Calculated properties

With r2SCAN, we obtain for MnZnB (space group Cmcm, orthorhombic) an average Mn Bader charge of 0.73 e, an average Zn Bader charge of -0.02 e and an average B Bader charge of -0.72 e. With r2SCAN+rVV10, we obtain for C11H14N4 (space group P-1, triclinic) an average C Bader charge of 0.28 e, an average H Bader charge of 0.08 e and an average N Bader charge of -1.06 e. Calculations on ScNiZn (space group Cmcm) with r2SCAN yield an average Sc Bader charge of 1.51 e, an average Ni Bader charge of -1.19 e and an average Zn Bader charge of -0.32 e. With r2SCAN, we obtain for CsNH2SO3 (space group Pnma) an average Cs Bader charge of 0.92 e, an average N Bader charge of -1.36 e, an average H Bader charge of 0.44 e, an average S Bader charge of 3.87 e and an average O Bader charge of -1.43 e. Calculations on C10H12N2O10S2Zn (space group P21/c) with r2SCAN+rVV10 yield an average N Bader charge of -1.38 e, an average H Bader charge of 0.37 e, an average Zn Bader charge of 1.45 e, an average C Bader charge of 0.34 e, an average O Bader charge of -1.34 e and an average S Bader charge of 3.43 e. Calculations on antimony phosphate (space group Pnma, orthorhombic) with r2SCAN+rVV10 yield an average Sb Bader charge of 2.12 e, an average P Bader charge of 3.88 e and an average O Bader charge of -1.50 e. Calculations on Sc2PdB6 (space group Pbam, orthorhombic) with r2SCAN yield an average Sc Bader charge of 1.65 e, an average Pd Bader charge of -0.21 e and an average B Bader charge of -0.52 e. Calculations on MgIrCl6 (space group C2, monoclinic) with r2SCAN+rVV10 yield an average Mg Bader charge of 1.73 e, an average Ir Bader charge of 1.22 e and an average Cl Bader charge of -0.49 e. With r2SCAN, we obtain for VCoP (space group P21/m, monoclinic) an average V Bader charge of 1.19 e, an average Co Bader charge of -0.13 e and an average P Bader charge of -1.07 e. Calculations on Sr3TiRuO7 (space group I4mm) with r2SCAN yield an average Sr Bader charge of 1.61 e, an average Ti Bader charge of 2.31 e, an average Ru Bader charge of 1.85 e and an average O Bader charge of -1.28 e. Calculations on K2RhAgH6 (space group P-3m1, trigonal) with r2SCAN yield an average K Bader charge of 0.83 e, an average Rh Bader charge of 0.13 e, an average Ag Bader charge of 0.22 e and an average H Bader charge of -0.33 e. Calculations on AgBiZnO4 (space group Imma) with r2SCAN yield an average Ag Bader charge of 0.70 e, an average Bi Bader charge of 2.46 e, an average Zn Bader charge of 1.36 e and an average O Bader charge of -1.13 e. Calculations on PdAg4Au3 (space group C2/m, monoclinic) with r2SCAN yield an average Pd Bader charge of -0.09 e, an average Ag Bader charge of 0.16 e and an average Au Bader charge of -0.18 e. With r2SCAN, we obtain for AcPaNi2Si2 (space group P-3m1) an average Ac Bader charge of 1.60 e, an average Pa Bader charge of 1.65 e, an average Ni Bader charge of -0.73 e and an average Si Bader charge of -0.90 e. With r2SCAN, we obtain for TiAuZn6 (space group P4/mmm, tetragonal) an average Ti Bader charge of 1.17 e, an average Au Bader charge of -0.93 e and an average Zn Bader charge of -0.04 e. With r2SCAN+rVV10, we obtain for Na4Ba2SrAs4 (space group Immm, orthorhombic) an average Na Bader charge of 0.77 e, an average Ba Bader charge of 1.23 e, an average Sr Bader charge of 1.44 e and an average As Bader charge of -1.75 e. Calculations on Y2PS (space group R-3m, rhombohedral) with r2SCAN yield an average Y Bader charge of 1.81 e, an average P Bader charge of -2.02 e and an average S Bader charge of -1.59 e. With r2SCAN+rVV10, we obtain for CuTeSeCl (space group P21/c) an average Cu Bader charge of 0.50 e, an average Te Bader charge of 0.47 e, an average Se Bader charge of -0.33 e and an average Cl Bader charge of -0.65 e. Calculations on MgTi2V (space group P4/mmm, tetragonal) with r2SCAN yield an average Ti Bader charge of 0.10 e and an average V Bader charge of -1.10 e. Calculations on InP5 (space group Pmc21, orthorhombic) with r2SCAN+rVV10 yield an average In Bader charge of 0.64 e and an average P Bader charge of -0.13 e. Calculations on Sr2Ni3IrSn4 (space group P-4m2, tetragonal) with r2SCAN yield an average Sr Bader charge of 1.39 e, an average Ni Bader charge of -0.52 e, an average Ir Bader charge of -1.21 e and an average Sn Bader charge of 0.00 e. With r2SCAN, we obtain for Sc6CuSe2 (space group P-62m, hexagonal) an average Sc Bader charge of 1.09 e, an average Cu Bader charge of -2.95 e and an average Se Bader charge of -1.80 e. With r2SCAN, we obtain for cubic BaNbO3 an average Ba Bader charge of 1.56 e, an average Nb Bader charge of 2.47 e and an average O Bader charge of -1.34 e. Calculations on NaIn4I5 (space group I4/m, tetragonal) with r2SCAN+rVV10 yield an average Na Bader charge of 0.87 e, an average In Bader charge of 0.63 e and an average I Bader charge of -0.67 e. Calculations on La2InSn (space group Imma, orthorhombic) with r2SCAN yield an average La Bader charge of 1.15 e, an average In Bader charge of -0.95 e and an average Sn Bader charge of -1.35 e. Calculations on Sc3Cu8In (space group P3m1) with r2SCAN yield an average Sc Bader charge of 1.53 e, an average Cu Bader charge of -0.57 e and an average In Bader charge of -0.06 e. With r2SCAN+U, we obtain for Ba3Fe2HfO9 (space group P-3m1, trigonal) an average Ba Bader charge of 1.58 e, an average Fe Bader charge of 1.95 e, an average Hf Bader charge of 2.63 e and an average O Bader charge of -1.25 e. With r2SCAN, we obtain for V3Ir2Pt (space group P4/mmm, tetragonal) an average V Bader charge of 1.16 e, an average Ir Bader charge of -1.19 e and an average Pt Bader charge of -1.10 e. With r2SCAN+U, we obtain for BaFe3(CO3)4 (space group R3, rhombohedral) an average Ba Bader charge of 1.66 e, an average Fe Bader charge of 1.57 e, an average C Bader charge of 2.36 e and an average O Bader charge of -1.32 e. Calculations on Y5ZrRu6 (space group Immm, orthorhombic) with r2SCAN yield an average Y Bader charge of 1.50 e, an average Zr Bader charge of 1.49 e and an average Ru Bader charge of -1.50 e. With r2SCAN, we obtain for V2Ni6Cu (space group P42/mnm, tetragonal) an average V Bader charge of 1.14 e, an average Ni Bader charge of -0.34 e and an average Cu Bader charge of -0.22 e. With r2SCAN, we obtain for Ba2Pd4Si3 (space group Cmce) an average Ba Bader charge of 1.19 e, an average Pd Bader charge of -0.64 e and an average Si Bader charge of 0.07 e.